{"formula": "Co substituting for Al at the coincidence interface of CoAl(110) with Si-terminated 3C-SiC(111)", "case": "most stable site, one antisite atom per 0.90 nm², matched at 8:11 surface cells, rotated by 12.4°, SiC strained by 3.1% and -3.3%", "xc": "DFT (r2SCAN)", "remark": "an idealized interface, with no sites tried inside the SiC; the host has moments that may be an artifact; the interface was relaxed in a higher electronic state", "distance from the Co antisite atom to the nearest Si atom [Å]": 2.28, "nearest-neighbour Co-Co distance of the antisite atom [Å]": 2.39, "distance from the Co antisite atom to the nearest Al atom [Å]": 2.75, "Bader atomic charge, Co antisite atom [e]": -0.32, "Co-antisite magnetic moment (Hirshfeld) [μ_B]": 1.61, "Voronoi cell volume of the Co antisite atom [Å^3]": 11.8}